First-principles data

| Formula | Symmetry | System | Theory | Remark | Result |
|---|---|---|---|---|---|
| polar orthorhombic Hf₀.₂₅Zr₀.₇₅O₂ (space group 29) with a cation-site Ce fraction of 3.12% | - | σ = 0, Zr₂₄Hf₇CeO₆₄ SQS (one configuration), monodomain, direction 1 = longest axis, direction 3 = +P defined from the fluorite structure | DFT-LDA | not checked against measurements | elastic stiffness coefficient c44 (Voigt notation) 88 GPa; elastic stiffness coefficient c55 (Voigt notation) 93 GPa; elastic stiffness coefficient c66 (Voigt notation) 130 GPa |
| uncharged aqueous species [RuO₂F(OH)(H₂O)] | - | trigonal bipyramidal, triplet | B3LYP-D4/C-PCM with 12 explicit outer waters | - | average ruthenium–fluorine bond length 1.970 Å; average Ru=O bond length 1.711 Å; average Ru–O(hydroxide) bond length 1.864 Å; mean Ru–O(aqua) distance 2.038 Å; total number of HBs donated to the outer solvating waters 3; total number of HBs accepted from the outer solvating waters 3 |
| Si (elemental silicon) | Fd-3m | ordered alloy with B substituting for 1 of 32 Si atoms, charge-neutral Si₃₁B cell with I-43m symmetry | r2SCAN meta-GGA | - | average lattice parameter a referred to the host unit cell 5.389 Å; volume difference from the pure host crystal per boron atom -18.0 Å³ |
| the aqueous oxidation of the Si-Si bond of SiH2-Si on an edge of a ten-atom cage cut from silicon and capped with H, as on a (100) face (a cluster model of silicon) by peracetic acid | - | 3 further explicit waters, etchant at 1 mol/L, one-step oxidation | r²SCAN-D4/SMD//B3LYP-D4 | this method missed its lab check | largest free energy barrier at 25 °C measured from the reactants or any preceding minimum 76.6 kJ/mol; log10 of the Eyring rate constant per bond (s⁻¹) at 25 °C and 1 M etchant -0.6 |
| amorphous indium zinc oxide with an atomic In:Zn ratio of 1:2 | - | O atom (neighbours Zn at 1.90 Å (which has 4 O), Zn at 2.01 Å (5 O), In at 2.10 Å (5 O)), pristine structure from quench run 1 | HSE06 ΔSCF on r²SCAN geometries | not checked against measurements; a learned potential made the glass | O 1s binding energy relative to the average for oxygen in the defect-free film -0.43 eV |
| gas-phase dissociation SnCl2(PMe3) → SnCl2 + PMe3 | - | - | r²SCAN-D4//ωB97X-D3(BJ) | not checked against measurements | BDE at 0 K 1.17 eV |
| gas-phase reaction SnEt → Sn + Et | - | - | CCSD(T)//PBE0-D3(BJ) | spin-orbit coupling is treated only roughly | BDE at 298 K 173.5 kJ/mol |
| the gas-phase dissociation YOCl → YCl + O | - | - | r²SCAN-D4//ωB97X-D3(BJ) | not checked against measurements | BDE at 0 K 7.13 eV |
| gas-phase oxidative addition MoCp(CO)(NO) + HCl → MoHCpCl(CO)(NO) | - | - | r²SCAN-D4//ωB97X-D3(BJ) (ωB97X-V for some structures) | the same calculation in ωB97M-V missed its lab check on transition metals' reaction enthalpies | ΔH_rxn at 298 K -170.5 kJ/mol |
| interstitial O in amorphous Ga-Zn oxide (Ga:Zn = 1:5) | - | at a site where it rests at charge 0 as a peroxide ion, with O bonded to Zn at 2.03 Å, Zn at 2.04 Å, Zn at 2.06 Å, and O bonded to Zn at 1.93 Å, Zn at 2.10 Å | HSE06 hybrid DFT | a learned potential made the glass; not checked against measurements, and a related check on crystals missed; the RPA puts such levels lower in energy; one site in one model | E_CBM - E(0/−2) 0.93 eV |
| gas-phase reaction TiCpH3 → TiCpH2 + H | - | - | a collision-limit estimate on ωB97M-V//PBE0-D3(BJ) | not checked against measurements | common logarithm of an upper bound on the high-pressure-limit rate constant in s⁻¹ at 200 °C -7.1; common logarithm of an upper bound on the high-pressure-limit rate constant in s⁻¹ at 300 °C -2.7; common logarithm of an upper bound on the high-pressure-limit rate constant in s⁻¹ at 400 °C 0.4 |
| gas-phase dissociative electron attachment e⁻ + InH(NMe3) → In(NMe3) + H⁻ | - | - | B2GP-PLYP-D3(BJ)//ωB97X-D3(BJ) | not checked against measurements | minimum energy thermochemically required for the reaction at 0 K 2.00 eV |
| Si on the Al site at the coincidence interface between Al₃Sc(111) and O-terminated α-quartz SiO₂(0001) | - | substitutional solute on the Al sublattice at 1.2 Å from the interfacial plane, 0.87 nm² per solute, 3:4 supercell matching, rotation 30°, in-plane strain in SiO₂ of 1.7% and 1.7% | r2SCAN meta-GGA | not checked against measurements; an idealized interface, with no sites tried inside the SiO2; the partner has distorted; a lower structure may exist | segregation energy from substitutional solution in the Al₃Sc bulk (negative when the solute is bound) -0.68 eV |
| hydroxylated MgO(111) surface (13.1 bridging OH per nm²) after adsorption of 6.6 HF per nm² | - | reaction HF(g) → HF(surface, split or whole), 0.92 nm² supercell | RPBE//r²SCAN+rVV10 | not checked against measurements; a rebuilt layer, which a real surface needn't reach | mean energy of reaction for building up this coverage from zero -1.26 eV; average ΔE of reaction over the coverage range from 4.4 per nm² to the present coverage -1.20 eV |
| ScCo₂Si₂ | I4/mmm | (001) single crystal, in-plane transport perpendicular to [100], fully diffuse surface scattering (p = 0) | r²SCAN + a Boltzmann size-effect model | not checked against measurements; its bulk resistivity comes from a calculation that missed its lab check | resistivity of a 5 nm wide square wire at 295 K 57.9 micro-ohm cm; resistivity of a 10 nm wide square wire at 295 K 38.5 micro-ohm cm; resistivity of a 20 nm wide square wire at 295 K 28.3 micro-ohm cm |
| reaction Co(NO)* → Co* + NO* on Co/Si-terminated CoSi(100) precovered with 15.4 Si per nm² | - | supercell area of 1.17 nm² | harmonic transition-state theory on optB88-vdW//rev-vdW-DF2 | the same calculation in rev-vdW-DF2 missed its lab check on clean surfaces' barriers; the surface itself rearranges; the program warned about an electronic state; the layer rearranges into a higher form than its reference, and a lower one may exist | log10 of the forward rate constant in s⁻¹ at 200 °C 4.2; log10 of the forward rate constant in s⁻¹ at 300 °C 5.8; log10 of the forward rate constant in s⁻¹ at 400 °C 6.9 |
| amorphous InGaZnO₄ | - | Zn atom (bonded to 4 O at 1.89 to 1.99 Å), pristine structure from quench run 6 | HSE06 on r²SCAN geometries | such values missed their lab check; a learned potential made the glass | ⁶⁷Zn quadrupolar coupling constant C_Q -18.8 MHz |
| gas-phase reaction [SrBr2]2 → 2 SrBr2 | - | - | a collision-limit estimate on ωB97M(2)//PBE0-D3(BJ) | not checked against measurements | common logarithm of an upper bound on the high-pressure-limit rate constant in s⁻¹ at 200 °C -6.3; common logarithm of an upper bound on the high-pressure-limit rate constant in s⁻¹ at 300 °C -1.8; common logarithm of an upper bound on the high-pressure-limit rate constant in s⁻¹ at 400 °C 1.3 |
| gaseous WCl5(NH2) | - | name: amidopentachlorotungsten | ωB97M-V//ωB97X-D3(BJ) | - | Cl 3p contribution to the orbital from which the electron is removed in vertical ionisation 48 %; N 2p contribution to the orbital from which the electron is removed in vertical ionisation 48 %; W 5d contribution to the orbital from which the electron is removed in vertical ionisation 4 %; r.m.s. radius of the orbital that loses an electron on vertical ionisation 2.2 Å |
| ordered In₀.₁₂₅Al₀.₈₇₅N | Cm | Al-site Ta (TaAl), atomically ordered alloy, substitution at the 4b Wyckoff site, 4 neighbouring N atoms, average site–N distance 1.90 Å | r2SCAN meta-GGA | - | Bader charge on Ta for defect charge state q = +2 2.55 e; Bader charge on Ta for defect charge state q = +1 2.18 e; Bader charge on Ta for defect charge state q = 0 1.79 e |
| bare Cu(111) versus β-Si3N4(0001) with 6.0 OH and 6.0 NH per nm² | - | initial uptake of trichloro(cyclopentadienyl)hafnium with no inhibitor, precursor at 10 Pa | transition-state theory on optB88-vdW//r²SCAN+rVV10 (no better than guessing on published processes) | r2SCAN+rVV10 missed its lab check on sticking probabilities; first steps on ideal surfaces, not a film's selectivity; the limits are for a further step that takes 1 s or no time; the slab has a lower form; this approach missed its lab check on selectivity | lower bound on log₁₀(r_Cu(111)/r_Si₃N₄) for hydroxylated Si₃N₄ at 150 °C -5.6; lower bound on log₁₀(r_Cu(111)/r_Si₃N₄) for hydroxylated Si₃N₄ at 250 °C -6.8; lower bound on log₁₀(r_Cu(111)/r_Si₃N₄) for hydroxylated Si₃N₄ at 350 °C -7.6; upper bound of log10 of the Cu(111)-to-hydroxylated-Si₃N₄ uptake-rate ratio at 150 °C 3.3; upper bound of log10 of the Cu(111)-to-hydroxylated-Si₃N₄ uptake-rate ratio at 250 °C 3.6; upper bound of log10 of the Cu(111)-to-hydroxylated-Si₃N₄ uptake-rate ratio at 350 °C 3.3 |
| amorphous Si₃N₄, surface groups: 4.3 NH₂/nm² + 4.3 NH/nm² | - | reaction N-[C2H6ClSi]* + Hf(NMe2)4 → N-Hf(NMe2)3* + [C2H6ClSi]NMe2 (Hf(NMe2)4 = tetrakis(dimethylamido)hafnium) at a full inhibitor layer of dichlorodimethylsilane (bound by SiMe2Cl2 + H* → SiC2H6Cl* + HCl; 2.6 per nm²), less one molecule per cell,, surface cell area 1.16 nm² | r²SCAN+rVV10 | an unconfirmed saddle; one patch of a glass that a learned potential made; the slab has a lower form | shorter of the two reacting Si-N distances at the TS 1.83 Å; max of the two reacting Si-N distances at the TS 2.43 Å; shorter of the two reacting Hf-N distances at the TS 2.27 Å; max of the two reacting Hf-N distances at the TS 2.87 Å |
| amorphous indium gallium oxide with an atomic In:Ga ratio of 1:1 | - | H atom (neighbours Ga at 1.92 Å (which has 4 O); nearest O at 2.11 and 2.18 Å) with the most spin in its sphere at interstitial H (charge 0; as H on metal; nearest metals Ga at 1.9 Å, Ga at 2.5 Å, In at 2.7 Å, Ga at 2.7 Å and In at 2.7 Å) | r2SCAN meta-GGA | a learned potential made the glass; this form is never the stable one in HSE06 | Fermi contact term of the ¹H hyperfine interaction 1139 MHz; principal value of A(¹H) with the smallest magnitude 1134 MHz; ¹H hyperfine coupling tensor principal component (intermediate in magnitude) 1139 MHz; principal value of A(¹H) with the largest magnitude 1145 MHz |
| HfO2 | Pca21 | N on O's site next to a vacancy of O, charge 0, spin 1/2, on the O site with 3 Hf at a mean 2.10 Å and the O site with 4 Hf at a mean 2.18 Å, about C1 symmetry, nucleus: Hf with 5 O at 2.08 to 2.19 Å and 1 N at 2.12 Å, 3.92 Å from the atom with the most spin | HSE06 hybrid DFT | hardly checked against measurements for such a metal; the electron may be partly the host's own; the orbital term is left out, and may be large; the isotropic part lacks core polarization | ¹⁷⁷Hf principal hyperfine coupling constant (smallest in magnitude) 49.8 MHz; ¹⁷⁷Hf principal hyperfine coupling constant (middle by magnitude) 51.7 MHz; hafnium-177 hyperfine interaction tensor eigenvalue farthest from zero 71.4 MHz |
| a free-standing (110) film of 4 cation layers cut from rutile (P42/mnm) GeO2 | - | 2×1 cell, with 2 × (O replaced by NH) on each face per 36 Å² cell | LDA on r²SCAN+rVV10 geometries | not checked against measurements; sensitive to the arrangement of H | magnitude of the vacuum potential step across the slab 0.01 eV |
| ordered Hf₀.₅Zr₀.₅O₂ | P2₁ | Hf-site P (PHf), alloy with an ordered atomic arrangement | DD-RSH-CAM | - | minimum P–O interatomic distance in charge state +1 1.53 Å; off-center distance of the P dopant, charge state +1 0.69 Å; minimum P–O interatomic distance in charge state -1 1.62 Å; off-center distance of the P dopant, charge state -1 0.62 Å |
| single Pt adatom on free-standing pristine graphene | - | transition-state structure for through-plane migration across the sheet | r²SCAN+rVV10 | - | magnitude of z relative to the sheet midplane 0.77 Å; QB(Pt) 0.43 e; shortest Pt–C distance d_min 1.91 Å; energy required to deform the sheet 14.46 eV |
| AlMe2Cl adsorbed on a free monolayer of WS2 | - | adsorbed without dissociation, 0.72/nm² | r²SCAN+rVV10 | - | q_ads (Bader, net) 0.01 e; adsorption-induced vacuum level shift 0.33 eV |
| an isolated pair of neutral C and Ca atoms | - | lowest electronic state found, relative to the separate atoms | scalar-relativistic LDA | not checked against measurements | energy relative to the separated atoms at R = 0.1 Å 8939.0 eV; energy relative to the separated atoms at R = 0.125 Å 6285.5 eV; energy relative to the separated atoms at R = 0.15 Å 4649.4 eV; energy relative to the separated atoms at R = 0.2 Å 2773.3 eV; energy relative to the separated atoms at R = 0.25 Å 1758.8 eV; energy relative to the separated atoms at R = 0.3 Å 1165.9 eV |
| O vacancy with extra NH, near the a-HfO₂/a-In₂O₃ interface | - | 6.5 Å into the a-In₂O₃ from interface 1 | HSE06 hybrid DFT | one site in one model; not checked against measurements | EB vs. free NH radical, positive if bound, constant charge 0 4.67 eV |
| gaseous Ge(SiH3)4 | - | name: tetrakis(silyl)germane | ωB97M-V//ωB97X-D3(BJ) | not checked against measurements | adiabatic IP 8.62 eV; adiabatic electron affinity 0.22 eV; anion vertical electron detachment energy (VEDE) 1.55 eV |
| Al (aluminium) | Fm-3m | cleavage fracture on a (111) plane decorated with Si_Al substitutional defects, 3.63 Si atoms/nm² (1 per 4 primitive surface cells), charge-neutral supercell, cleaved between atomic layers 2.30 Å apart | r2SCAN meta-GGA | - | rigid-body separation energy E_sep at a crack opening of 0.25 Å 0.158 J/m2; rigid-body separation energy E_sep at a crack opening of 0.45 Å 0.406 J/m2; rigid-body separation energy E_sep at a crack opening of 0.65 Å 0.662 J/m2; rigid-body separation energy E_sep at a crack opening of 0.9 Å 0.937 J/m2; rigid-body separation energy E_sep at a crack opening of 1.4 Å 1.316 J/m2; rigid-body separation energy E_sep at a crack opening of 2.2 Å 1.612 J/m2 |